Simulation summary

Bi₂Po₂Te (R3̄m, No. 166)
functional: r2SCAN+rVV10
formation energy per atom: -0.21 eV per atom

CaGa₂WTe₆ (P1, No. 1)
functional: r2SCAN
formation energy per atom: -0.53 eV per atom

CoInSn₂ (Cmmm, No. 65)
functional: r2SCAN
formation energy per atom: 0.05 eV per atom

SrMg4 (Fm-3m), no spin
functional: r2SCAN
formation energy per atom: -0.05 eV per atom

Hf4Ta2C3N2 (R-3m)
functional: r2SCAN
formation energy per atom: -1.32 eV per atom

Ni₂SiO₃(O₂) (P6̄m2, No. 187)
functional: r2SCAN+U
formation energy per atom: -1.57 eV per atom

Fe₂Re₄O₁₆(S₂)·12H₂O (P1̄, No. 2)
functional: r2SCAN+rVV10
formation energy per atom: -1.24 eV per atom

K2CaY2Te5 (R3m)
functional: r2SCAN+rVV10
formation energy per atom: -1.68 eV per atom

BeNiO₂ (P2/m, No. 10)
functional: HSE06
formation energy per atom: -1.94 eV per atom

LuSbO4 (Pnnm), no spin
functional: r2SCAN
formation energy per atom: -2.53 eV per atom

Ag₃RuCl₆ (C2/m, No. 12)
functional: r2SCAN+rVV10
formation energy per atom: -0.71 eV per atom

AgTiO(PO₄) (Pnna, No. 52), spin-restricted
functional: r2SCAN+rVV10
formation energy per atom: -2.39 eV per atom

BeSiP2 (I-42d)
functional: LAK
formation energy per atom: -0.45 eV per atom

BaDyFe₄O₇ (P1, No. 1)
functional: r2SCAN+U+rVV10
formation energy per atom: -2.24 eV per atom

Sc₃MoN₅ (P2/m, No. 10)
functional: r2SCAN
formation energy per atom: -1.49 eV per atom

Ba₂WS₅ (P2₁/c, No. 14)
functional: r2SCAN
formation energy per atom: -1.54 eV per atom

Ge₃Ir₂Te₃ (R3̄, No. 148)
functional: r2SCAN+rVV10
formation energy per atom: -0.39 eV per atom

KBaMn₄Cu₂As₅ (I4mm, No. 107)
functional: r2SCAN
formation energy per atom: -0.55 eV per atom

KBa3Ir2NbO12 (R3m)
functional: r2SCAN
formation energy per atom: -2.14 eV per atom

Ge2TaSe4 (Pbam)
functional: r2SCAN+rVV10
formation energy per atom: -0.44 eV per atom

Sc₂CSe (R3̄m, No. 166)
functional: r2SCAN
formation energy per atom: -1.38 eV per atom

Sr₂NdOsO₆ (C2/m, No. 12)
functional: r2SCAN
formation energy per atom: -2.66 eV per atom

CaGaSb₂ (Pmc2₁, No. 26)
functional: r2SCAN
formation energy per atom: -0.57 eV per atom

Be₂CON₂ (Pnma, No. 62)
functional: r2SCAN+rVV10
formation energy per atom: -1.35 eV per atom

Ti₂MoMn (Fm3̄m, No. 225)
functional: r2SCAN
formation energy per atom: -0.12 eV per atom

Hf₃WN₆ (Pmn2₁, No. 31)
functional: r2SCAN
formation energy per atom: -1.32 eV per atom

W₄Si₃ (I4/mcm, No. 140)
functional: r2SCAN
formation energy per atom: 0.07 eV per atom

FeScTaO5 (P4/nmm)
functional: r2SCAN+U
formation energy per atom: -2.77 eV per atom

ordered Hf₀.₅Zr₀.₅SnO₃ (R3m, No. 160)
functional: r2SCAN+rVV10
formation energy per atom: -2.73 eV per atom

ZrAg4As3 (P21/m)
functional: r2SCAN+rVV10
formation energy per atom: -0.27 eV per atom

MgAl₂SiN₄ (Pc, No. 7)
functional: HSE06
formation energy per atom: -1.35 eV per atom

Co₃Ni₄Cu (R3̄m, No. 166)
functional: r2SCAN
formation energy per atom: 0.02 eV per atom